CH₃-terminated α-cristobalite SiO₂(101) (4.9 Si-CH₃/nm²), C atom (in C5H8O2; bonded to 3 H and C; one of 2 alike) of reacted acetylacetone (enol) (turned into C6H11O2 (with CH3 from the slab, on Si)), adsorbed at an areal density of 0.61/nm²
functional: r²SCAN+rVV10
remark: other products may be lower
interatomic distance between bonded C and H atoms: 1.09 Å
carbon–carbon bond length: 1.52 Å
height above the topmost non-hydrogen atom of the adsorbate-free surface: 0.8 Å